DFT results

Crystal, Symmetry, Case, Method, Remark, Result
B2 TiRu, Pm-3m, -, r2SCAN+SOC, -, density of states within about 0.4 eV of the Fermi energy 0.249 states/eV per atom
PdSe, P42/mmc, "As substituting for Se, 12.5% As", rSCAN, -, density of states within about 0.4 eV of the Fermi energy 0.527 states/eV per atom
TiNbMo14, Cmmm, "neutral Nb-on-Mo antisite (site 1 of 6), 32-atom cell", DFT-r2SCAN, -, average nearest-neighbor outward relaxation at the defect site 0.018 angstrom; max. displacement of host atoms 0.020 angstrom
orthorhombic Y₇Pd₂Se₂, Imm2, "neutral Pd-site vacancy, 33-atom cell, from the pure elements", rev-vdW-DF2, doubtful: it includes the strain energy of another functional's geometry, energy of formation 2.81 eV
ZrTi3Te8, R-3m, "sheet, 1 layer", r2SCAN+D3(BJ), doubtful, density of states within about 0.2 eV of the Fermi energy 0.291 states/eV per atom
triclinic CaGe₂O₅, -, "C on the O site (site 4 of 5), 5% C", DFT-HSE06, -, unit-cell parameter a 5.387 angstrom; lattice parameter b 5.628 angstrom; lattice parameter c 6.952 angstrom; average nearest-neighbor distance at the 2-coordinate dopant site 1.914 angstrom; ΔV_atom/V_atom 1.125 %
monoclinic CaTi₂WO₈(1 1 0) surface, C2/m, 14.1 Å film, LDA+U, doubtful: it includes the strain energy of another functional's geometry, surface energy per unit area 1.17 J/m2
triclinic ordered P₂Se₂.₇₅S₀.₂₅, P1, -, PET-OMat-S+D3(BJ) (machine-learned potential), doubtful: it relaxed to a cell whose proportions differ from the given one's by over 8%, cell volume per atom 23.6 Å^3/atom
Pb5S3Se2, C2/m, "P substituting for S (site 1 of 2), 1 in 9", DFT-r2SCAN, doubtful: it includes the strain energy of another functional's geometry, substitutional energy 2.03 eV
NbPd2, I4/mmm, "(100) surface, 5.0 Å film", DFT-HSE06, -, WF 4.24 eV
monoclinic Rb₂SrSn₂S₄, C2/m, -, evGW0@PBEsol, -, computed energy band gap 1.83 eV
trigonal La₂Y₃LuO₉, P3m1, "neutral Y-site vacancy (site 2 of 3), 45-atom cell", r2SCAN+D3(BJ), -, computed largest eigenvalue gap in the neighborhood of the Fermi level 4.437 eV; computed HOMO-LUMO gap 0.000 eV